When orthorhombic Ba<sub>2</sub>Si (Pnma) is calculated with HSE06 + spin-orbit coupling, the undoped conductivity over relaxation time (c, 300 K) is 0.00098 ×10¹⁸ per Ω m s, the undoped conductivity over relaxation time (c, 600 K) is 0.073 ×10¹⁸ per Ω m s and the undoped conductivity over relaxation time (c, 900 K) is 0.43 ×10¹⁸ per Ω m s.
When tetragonal Zr<sub>3</sub>Pd<sub>4</sub>Bi<sub>4</sub> (I-42m) is calculated with r2SCAN + spin-orbit coupling (remark: The undoped crystal's own electrons and holes change the coefficient by 10 μV/K or more up to 10¹⁹ per cm³ at 600 K and up to 10²⁰ at 900 K, and the second set's often at heavier doping and lower temperature too. Those values, of which some even have their sign reversed, hang on the gap, and on giving electrons and holes the same relaxation time. HSE06 gives these bands a gap of 0.54 eV), the undoped conductivity over relaxation time (300 K) is 0.00044 ×10¹⁸ per Ω m s, the undoped conductivity over relaxation time (600 K) is 0.081 ×10¹⁸ per Ω m s and the undoped conductivity over relaxation time (900 K) is 0.64 ×10¹⁸ per Ω m s.
We ran r2SCAN + spin-orbit coupling on triclinic CsGeTaS<sub>5</sub> (P-1) (remark: The undoped crystal's own electrons and holes change the coefficient by 10 μV/K or more up to 10¹⁸ per cm³ at 900 K, and the second set's often at heavier doping and lower temperature too. Those values hang on the gap, and on giving electrons and holes the same relaxation time. r2SCAN usually makes a gap too narrow. HSE06 gives these bands a gap of 1.70 eV) and found that its undoped conductivity over relaxation time (600 K) is 0.00010 ×10¹⁸ per Ω m s and its undoped conductivity over relaxation time (900 K) is 0.0090 ×10¹⁸ per Ω m s.
We ran HSE06 + spin-orbit coupling on Cs2PtC2 (P-3m1) and found that its undoped conductivity over relaxation time (a, 900 K) is 0.00024 ×10¹⁸ per Ω m s and its undoped conductivity over relaxation time (c, 900 K) is 0.0042 ×10¹⁸ per Ω m s.